Compound; Space group; Theory; Calculated bandgap [eV]
Sr2CuZn; P6_3/mmc, No. 194; r²SCAN+rVV10; 0.00
BiScS3; R3c, No. 161; HSE06 with spin-orbit coupling; 1.61